Computed values

HISS predicts that a sheet of ZrTeHI in R3m (2 layers) has a theoretical smallest direct gap of 1.495 eV and a hole mass (harmonic mean over directions) of 0.583 m_e.
HISS+SOC gives the (110) facet of Ag1 La1 Y4 in P4/mmm (10.1 Å film) a density of states within about 0.2 eV of the Fermi level of 1.046 states/eV per atom.